DFT results

the gas-phase reaction Al(NEt2)3 → Al(NHEt)(NEt2)2 + C2H4 by ωB97M-V//PBE0-D3(BJ) (remark: not checked against measurements) -> 298 K reaction enthalpy 71.1 kJ/mol, reaction Gibbs free energy at 298 K and 1 bar 16 kJ/mol, reaction Gibbs free energy at 500 K and 1 bar -21 kJ/mol, reaction Gibbs free energy at 700 K and 1 bar -57 kJ/mol
cleavage of hydrogen from surface-bound CH2OH, with HCHO and H both staying adsorbed, on θ-CuAl2(001) terminated by aluminum by RPBE//rev-vdW-DF2 -> intrinsic activation energy of the surface step, from the adsorbed reactant 0.57 eV
diamond (carbon), V_C-H_i, charge 0, spin 3/2, about C3v symmetry, nucleus: H with 1 C at 1.12 Å, part of the defect, 1.95 Å from the atom with the most spin by HSE06 (remark: a state with opposed spins is lower; not HSE06's ground state) -> A_iso(¹H) 0.81 MHz, electron–nuclear dipolar coupling A_dip of ¹H (A∥ = A_iso + 2A_dip) 7.12 MHz, Voronoi spin population of the atom 0.190 electrons, integrated s spin density inside the atomic PAW sphere 0.001 electrons, l = 1 component of the spin population in the atom's PAW sphere 0.020 electrons
Cu_W defect 3.1 Å below the W(100) surface by r2SCAN+rVV10 on rescaled rev-vdW-DF2 geometries (remark: the same calculation in rev-vdW-DF2 missed its lab check on pure metals) -> ΔE_sub (Cu from Cu(s), W to W(s)) 1.69 eV, energy of segregation from the corresponding site 4.6 Å deep to this site (negative if favorable) -0.08 eV
reaction SiF2Br(g) + e⁻ → SiFBr⁺(g) + F⁻(g) + e⁻ by ωB97M-V//ωB97X-D3(BJ) (remark: not checked against measurements) -> thermochemical threshold at 0 K 10.97 eV
Sn substituting for one Ta atom at a depth of 1.2 Å in Si-terminated TaSi2(10-12), optimized geometry has Sn off its nominal site by rev-vdW-DF2 (remark: this method missed its lab check on pure metals) -> formation energy of substitutional Sn on the Ta site (relative to bulk solid α-Sn and Ta) 1.48 eV
Mg-Zr co-doped wurtzite AlN with 4.17% Mg and 4.17% Zr on the cation sites, unstressed, one Al44Mg2Zr2N48 SQS, uniform polarity inversion across the flat-layer hexagonal state by r2SCAN+rVV10 -> saddle-point volume per cation site 20.16 Å^3, axial ratio c/a at the transition state 1.302, calculated band gap Eg (at the transition state) 3.09 eV
clean TiN(100), tetrakis(dimethylamido)molybdenum adsorbed on a full inhibitor layer of aniline (bound by aniline → C6H6N* + ½ H2; 4.5 per nm²), surface cell area 1.78 nm² by transition-state theory on optB88-vdW//r2SCAN+rVV10 (remark: not checked against measurements; its electronic state is in doubt; with estimated vibrations) -> log10 of the first-order rate constant for molecular desorption in s⁻¹ at 150 °C 9.6, log10 of the first-order rate constant for molecular desorption in s⁻¹ at 250 °C 11.3, log10 of the first-order rate constant for molecular desorption in s⁻¹ at 350 °C 12.5